Calculated properties

Crystal	Space group	System	Method	Remark	Result	experiment
Zn₂₀O₁₉	Pm	-	r2SCAN	-	bulk modulus 137 GPa	-
NiPt deposited on a-HfO₂	-	-	r2SCAN	a learned potential made the glass	work function of the parted electrode 4.74 eV; unrelaxed work of separation 1.84 J/m²	-
tetragonal ZnF₂(100) covered by cubic Fe(110), lattice match 2	-	-	r²SCAN+rVV10 with HSE06 band edges	this method failed a lab check: a barrier's change between two metals on one substrate	electron barrier 1.50 eV; hole barrier 4.65 eV	-
zinc-blende AlSb(111)B covered by fcc Pt(111), lattice match 3	-	-	r²SCAN+rVV10 with HSE06 band edges	this method failed a lab check: a barrier's change between two metals on one substrate	electron barrier 0.833 eV; hole barrier 0.721 eV	Pt on AlSb: Schottky barrier for holes 0.58 eV (p-type)
rhombohedral Al₂O₃(0001)/cubic GeTe(111) heterojunction	-	-	r²SCAN+rVV10 with HSE06 band edges	-	valence offset (film less substrate) -3.64 eV; conduction offset (film less substrate) 4.27 eV	-
trigonal Pr₂O₂Se(011̄1)/orthorhombic CaBr₂(110) heterojunction	-	-	r²SCAN+rVV10 with HSE06 band edges	4f levels left out	valence offset (film less substrate) 1.77 eV; conduction offset (film less substrate) -1.12 eV	-
cubic LiCl(100)/trigonal Pd₃P₂S₈(0001) heterojunction	-	-	r²SCAN+rVV10 with HSE06 band edges	-	valence offset (film less substrate) -0.868 eV; conduction offset (film less substrate) 4.50 eV	-
cubic ZnS(111)A/trigonal ZrS₂(0001) heterojunction	-	-	r²SCAN+rVV10 with HSE06 band edges	-	valence offset (film less substrate) 0.706 eV; conduction offset (film less substrate) 2.44 eV	-
Ir(111)/NaTaO₃(120) interface	-	-	r²SCAN+rVV10	this method failed a lab check: a work of adhesion's change between two substrates	work of separation 0.840 J/m²; work of adhesion (at most twice the metal's surface energy) 0.836 J/m²; contact angle 135 degrees	-
cubic TiN(100)/cubic CdF₂(110) stack, lattice match 2	-	-	r²SCAN+rVV10	this method failed a lab check: work of separation	work of separation 1.58 J/m²	-
Co₂YB₂	I4/mmm	-	r2SCAN	-	density 6.46 g/cm³; energy above competing phases -48 meV/atom; cohesive energy 5.72 eV/atom; states at Fermi level 0.30 per eV per atom	-
Fm-3m NaBr(100) on I-42d CdSnAs2(110), fit 3	-	-	r²SCAN+rVV10	-	work of separation 0.292 J/m²; shortest distance across 2.89 Å; interface dipole -0.617 eV	-
PbY2TiTa2O12	P-1	partner: Ag(111)	r2SCAN	-	work of adhesion to Ag(111) by r2SCAN 1.04 J/m²	-
Fm-3m SrO(100) on P-1 HfZrO4(001) [baddeleyite (001)]	-	-	r²SCAN+rVV10	-	work of separation 1.62 J/m²; shortest distance across 2.12 Å; interface dipole -2.98 eV	-
hexagonal CdS(101̄0)/monoclinic Te₂O₅(100) heterojunction	-	-	r²SCAN+rVV10 with HSE06 band edges	-	valence offset (film less substrate) 1.23 eV; conduction offset (film less substrate) 0.0851 eV	-
Al₃InN₄	I4̄2m	-	r²SCAN+rVV10	-	calculated band gap 3.0 eV	-
Mg₈TeS₇	F4̄3m	-	r2SCAN	-	volume 24 Å³/atom	-
Fm-3m Ag(111) on F-43m ZnS(111)B, fit 2	-	-	r²SCAN+rVV10 with HSE06 band edges	this method failed a lab check: a barrier's change between two metals on one substrate	electron barrier 2.02 eV; hole barrier 1.39 eV	Ag on ZnS: Schottky barrier for electrons 1.65 eV (300 K)
rock-salt LiF(100)/tetragonal NaMgAs(001) stack	-	-	r²SCAN+rVV10	-	work of separation 0.295 J/m²; shortest distance across 2.55 Å; interface dipole -0.226 eV	-
Zr deposited on a-HfSiO₄	-	-	r²SCAN with HSE06 band edges	a learned potential made the glass; doubtful	hole barrier 4.78 eV	-
cubic BaF₂(111)/rhombohedral MnTiO₃(0001) stack	-	-	r²SCAN+rVV10	-	work of separation 0.663 J/m²; shortest distance across 2.10 Å; interface dipole -0.127 eV	-
In₀.₇₅Al₀.₁₈₇₅Ga₀.₀₆₂₅As/In₀.₆₂₅Al₀.₃₇₅As₀.₆₈₇₅Sb₀.₃₁₂₅ heterojunction on In₀.₈₇₅Al₀.₁₂₅As(001)	-	-	HSE06 + SOC	-	electron barrier from the first layer into the second 0.367 eV; hole barrier from the first layer into the second -0.226 eV; calculated first layer's gap 0.651 eV; calculated second layer's gap 0.791 eV	-
Cmcm Hf3AlN(010) on Fm-3m KCl(100)	-	-	r²SCAN+rVV10 with HSE06 band edges	this method failed a lab check: a barrier's change between two metals on one substrate	electron barrier 0.640 eV; hole barrier 5.95 eV	-
tetragonal BaO₂(110)/hexagonal CdS(101̄0) heterojunction	-	-	r²SCAN+rVV10 with HSE06 band edges	-	valence offset (film less substrate) 0.286 eV; conduction offset (film less substrate) 1.95 eV	-
Pnma Ru4Si3(001) on Pmc21 AlGaN2(110) [wurtzite (10-10)], fit 2	-	-	r²SCAN+rVV10	this method failed a lab check: work of separation	work of separation 2.62 J/m²	-
I41/amd Mo2N(001) on Pm-3m BaSnO3(100)	-	-	r²SCAN+rVV10	-	shortest distance across 2.17 Å; interface dipole 0.0482 eV	-
R-3c LaAlO3(10-14) on Fd-3m La2Zr2O7(110)	-	-	r²SCAN+rVV10	-	work of separation 1.03 J/m²; shortest distance across 2.05 Å; interface dipole 0.709 eV	-
Fm-3m SrS(100) on Fm-3m SnF3(100)	-	-	r²SCAN+rVV10	-	work of separation 0.810 J/m²; shortest distance across 2.42 Å; interface dipole -2.03 eV	-
F-43m GaAs(110) on Amm2 BaTiO3(010)	-	-	r²SCAN+rVV10 with HSE06 band edges	-	valence offset (film less substrate) 3.46 eV; conduction offset (film less substrate) 1.25 eV	-
PdIn contact to ZnS(001)	-	-	r2SCAN	-	interface energy 0.817 J/m²	-
cubic CuI(100)/monoclinic NdSe₂(100) heterojunction	-	-	r²SCAN+rVV10 with HSE06 band edges	4f levels left out	valence offset (film less substrate) -0.0669 eV; conduction offset (film less substrate) 2.04 eV	-
Fm-3m RbF(100) on P-4m2 AlInP2(100) [zincblende (110)], fit 2	-	-	r²SCAN+rVV10	-	work of separation 0.400 J/m²; shortest distance across 2.19 Å; interface dipole -2.76 eV	-